crystal	space group	system	theory	phonon frequency below which 50% of the heat is carried for a grain size of 100 nm [cm^-1]	phonon frequency below which 90% of the heat is carried for a grain size of 100 nm [cm^-1]
BaMgSi	Pnma, No. 62	at 600 K	r2SCAN	47	168
ZnGeO3	Pnma	at 300 K	r2SCAN	102	319
SrScIrO₆	P312, No. 149	at 600 K	r2SCAN	58	272
ilmenite NaSbO3	R-3	at 300 K	r2SCAN	87	206
GeSiS₄	I4̄, No. 82	at 600 K	r2SCAN	67	143
K2SiAs2	Ibam	at 300 K	r²SCAN+rVV10	49	215
Yb3P6O6N8	P-3	at 300 K	r2SCAN	315	591
CuSiAsS	R3m, No. 160	at 600 K	r2SCAN	71	145